crystal; space group; case; theory; mean NN distance [Å]; mean distance between the aluminum site and the 12 closest atoms [Å]
Mg6Al2N; Fm-3m; on the lattice of Mg6In2N; r²SCAN; 2.370; 3.124